{"compound": "CsGdSe2", "space_group": "R-3m", "method": "HSE06", "theoretical min. direct gap [eV]": 2.72}
{"compound": "YMg2Cu9", "space_group": "No. 194", "method": "r2SCAN", "g(EF) [per eV per atom]": 0.39}